First-principles data

PBEsol at r2SCAN's lattice run on wurtzite ZnO [P63mc], N on O's site next to N on O's site, charge -1, Cs symmetry finished: average N–Zn bond length (4 bonds) for the defect N atom closer to its nearest Zn = 1.930 angstrom, average N–Zn bond length (4 bonds) for the defect N atom farther from its nearest Zn = 1.926 angstrom